Simulation summary

uncovered Mo(110) substrate, one impact of a neutral 25 eV F atom, impact along the surface normal, target point offset 0.1 Å from the highest Mo, initial lateral distances 0.10 Å to top Mo and 1.47 Å to subsurface Mo (2.1 Å deep), substrate temperature 0 K, depths referenced to the highest host atom, positive inward
functional: r2SCAN molecular dynamics
remark: one trajectory, not a mean
total kinetic energy of the slab atoms after 65 fs: 5.32 eV
total kinetic energy of the slab atoms after 275.5 fs: 4.71 eV

uncovered W(100) substrate, one impact of a neutral 25 eV He atom, normal impact, in-plane distance from the aim point 0.77 Å for outermost-layer W and 1.23 Å for W at depth 1.5 Å, sample at 0 K, depths referenced to the topmost host atom, negative outward
functional: r2SCAN molecular dynamics
remark: one trajectory, not a mean
total kinetic energy of the slab atoms after 12.6 fs: 0.74 eV
total kinetic energy of the slab atoms after 14.6 fs: 0.77 eV
total kinetic energy of the slab atoms after 18.5 fs: 1.15 eV
total kinetic energy of the slab atoms after 20.1 fs: 2.16 eV
total kinetic energy of the slab atoms after 27.5 fs: 3.06 eV
total kinetic energy of the slab atoms after 31.7 fs: 3.07 eV

uncovered Pt(111) substrate, one impact of a neutral 14.3 eV Xe atom, incidence angle 45° from the surface normal, impact parameters 0.92 and 1.05 Å to two top-layer Pt atoms, slab at 0 K, depth measured from the topmost host atom, positive inward
functional: r2SCAN molecular dynamics
remark: one trajectory, not a mean
total kinetic energy of the slab atoms after 87.2 fs: 1.85 eV
total kinetic energy of the slab atoms after 94.9 fs: 4.74 eV
total kinetic energy of the slab atoms after 139.2 fs: 3.77 eV
total kinetic energy of the slab atoms after 180.9 fs: 2.88 eV
total kinetic energy of the slab atoms after 201.6 fs: 3.39 eV
total kinetic energy of the slab atoms after 243.4 fs: 2.68 eV

F-modified Si(100) (13.5 F nm⁻² added to the bare p(2×2) buckled-dimer reconstruction), one impact of a neutral 50 eV Ar atom, incident at 75° from the normal, on a line that passes 1.42 Å from F 0.9 Å above the top and 1.69 Å from F 0.3 Å above the top, slab at 0 K, depths below the host's highest atom, negative above it
functional: r2SCAN molecular dynamics
remark: one trajectory, not a mean
total kinetic energy of the slab atoms after 149.1 fs: 1.87 eV
total kinetic energy of the slab atoms after 191.4 fs: 2.31 eV

fluorinated monoclinic HfO2(-111), with 18.3 F per nm², one impact of a neutral 15 eV Ar atom, incident along the normal, aimed at a point 0.1 Å from the highest Hf atom, on a line that passes 0.54 Å from F 1.8 Å above the top and 0.10 Å from Hf at the top, slab at 0 K, depths below the host's highest atom, negative above it
functional: r2SCAN molecular dynamics
remark: the total energy wasn't well conserved; one trajectory, not a mean
total kinetic energy of the slab atoms after 1.3 fs: 0.00 eV
total kinetic energy of the slab atoms after 8.9 fs: 0.00 eV
total kinetic energy of the slab atoms after 16.7 fs: 0.10 eV
total kinetic energy of the slab atoms after 23.8 fs: 2.04 eV
total kinetic energy of the slab atoms after 28 fs: 4.76 eV
total kinetic energy of the slab atoms after 44.1 fs: 5.94 eV

(0001) graphite surface, one impact of a neutral 48 eV Ar atom, θ = 0° from the surface normal, impact parameters b1 = 0.08 Å and b2 = 1.36 Å (both top-layer C), T_slab = 0 K, depth = 0 at the topmost host atom, negative above
functional: r2SCAN molecular dynamics
remark: one trajectory, not a mean
total kinetic energy of the slab atoms after 177.6 fs: 17.74 eV
total kinetic energy of the slab atoms after 259.8 fs: 12.71 eV

rearranged form of amorphous SiO2 with F, one impact of a neutral 25 eV Ar atom, incident along the normal, aimed at a point 0.1 Å from the middle of the widest gap between the top atoms, on a line that passes 1.84 Å from F 0.5 Å below the top and 1.56 Å from O 1.2 Å below the top, slab at 0 K, depths below the host's highest atom, negative above it
functional: r2SCAN molecular dynamics
remark: the total energy wasn't well conserved; one trajectory, not a mean; a learned potential made the glass
total kinetic energy of the slab atoms after 1.2 fs: 0.00 eV
total kinetic energy of the slab atoms after 7.1 fs: 0.00 eV
total kinetic energy of the slab atoms after 13 fs: 0.02 eV
total kinetic energy of the slab atoms after 19.2 fs: 0.30 eV
total kinetic energy of the slab atoms after 25.8 fs: 2.05 eV
total kinetic energy of the slab atoms after 32.8 fs: 4.05 eV